Simulation summary

NbNaCs₂Se₄ (I-42m) was studied in SCAN, where its formation energy equals -1.26 eV/atom.

Within HSE, RbCdYBr3Cl3 (P1) is found to have a formation energy of -1.91 eV/atom.

PbBa₂SrTeSe₃ (Pm) was studied in PET-OMAD-S (machine-learned potential), where its formation energy equals -1.57 eV/atom.

La3Au (P4/mmm) was studied in GGA-PBEsol, where its formation energy equals -0.37 eV/atom.

NbTaHf (I4mm) was studied in AM05, where its formation energy equals 0.06 eV/atom.

Ba2WO5 (C2/c) was studied in r²SCAN, where its formation energy equals -2.85 eV/atom.

ordered AuIn₀.₅Ga₀.₅Se₂ (I-4) was studied in GGA-PBEsol, where its formation energy equals -0.27 eV/atom.

PdPtHf₄ (P4/mmm) was studied in HSE, where its formation energy equals -0.70 eV/atom.

MnV₃Ta₂ (R-3m) was studied in r2SCAN+rVV10, where its formation energy equals -0.21 eV/atom.

ordered Mg₀.₅Cd₀.₅Se₀.₂₅Te₀.₇₅ (Fmm2) was studied in r²SCAN, where its formation energy equals -0.88 eV/atom.

Mg3ZnO4 (Cmmm) was studied in DFT-LDA (remark: doubtful: it includes the strain energy of another functional's geometry), where its formation energy equals -2.69 eV/atom.

Within r²SCAN, Rh₂TiGe₂ (I4/mmm) is found to have a formation energy of -0.47 eV/atom.